Calculated properties

Within hybrid DFT (HSE06), an O vacancy with 2 N in place of 2 O beside it near the interface of amorphous Al2O3 on amorphous In3GaZn2O8 (0.4 Å into the amorphous In3GaZn2O8 from interface 1) (remark: one site in one model; this method missed its lab check) is found to have an isotropic N-14 hyperfine coupling of the atom with the most spin (charge state +3) of 30.4 MHz.
an O vacancy with 2 of its neighboring O swapped for 2 N, near the a-Al2O3/a-InGaZnO4 interface (0.6 Å from interface 1 on the amorphous Al2O3 side) was studied in hybrid DFT (HSE06) (remark: one site in one model; this method missed its lab check), where its isotropic N-14 hyperfine coupling of the atom with the most spin (charge state +1) equals 31.6 MHz.
V_O+NH near the interface of amorphous HfO2 on amorphous In3GaZn2O8 (0.5 Å from interface 1 on the amorphous In3GaZn2O8 side) was studied in hybrid DFT (HSE06) (remark: one site in one model; the passivant doesn't stay bonded at the defect; this method missed its lab check), where its isotropic N-14 hyperfine coupling of the atom with the most spin (charge state +3) equals 27.5 MHz.
Within hybrid DFT (HSE06), N_O-H complex near the a-Al2O3/a-InGaZn4O7 interface (6.4 Å from interface 1 on the amorphous InGaZn4O7 side) (remark: one site in one model; this method missed its lab check) is found to have an isotropic N-14 hyperfine coupling of the atom with the most spin (charge state +1) of 30.3 MHz.